Calculations on Cd3N2 (P-3m1) (on the lattice of Ca3N2) with DFT-HSE06 yield an average DOS within approximately ±0.2 eV of the Fermi level of 0.070 states/eV per atom.